DFT results

| crystal | space group | case | theory | remark | electron effective mass [m_0] |
|---|---|---|---|---|---|
| CaMg2S3 | C2/c | - | DFT-PBEsol | doubtful | 0.44 |
| Sc2GaF9 | P-3m1 | -3.6% uniaxial strain along [0001] | GLLB-SC | - | 0.99 |